Computed values

* Na4MgSiGeSe6 (P1): LAK (remark: doubtful: it includes the strain energy of another functional's geometry) energy of mixing from Na4MgSi2Se6 and Na4MgGe2Se6 in the C2 structure -0.549 meV/atom